DFT results

The Ta_{Hf}-Nᵢ associate in monoclinic HfO₂ (space group P2₁/c, no. 14) was studied in DFT (r2SCAN) (remark: Ta_Hf–N_i can rearrange into a lower defect; N_i(-3) can rearrange into a lower defect; the host may rearrange around N_i(-3); N_i can rearrange into a lower defect), where its binding energy for Ta_{Hf}× + Nᵢ′′′ ⇌ (Ta_{Hf}–Nᵢ)′′′ (> 0 is attractive) equals 0.36 eV and its binding energy for Ta_{Hf}′ + Nᵢ′′′ ⇌ (Ta_{Hf}–Nᵢ)′′′′ (> 0 is attractive) equals -0.11 eV.